DFT results

According to ωB97X-D3(BJ), gaseous As(NEtMe)2(OH)⁺ (doublet, cation of: bis(ethylmethylamino)(hydroxy)arsine) has a distance from the As centre to the nearest ligand N atom of 1.770 angstrom, a largest As–N separation between centre and ligand of 1.999 angstrom, an As–O separation of 1.764 angstrom, an angle N-As-N of 95 degrees, a smallest N–As–O valence angle of 90 degrees and a θ_max(N–As–O) of 100 degrees.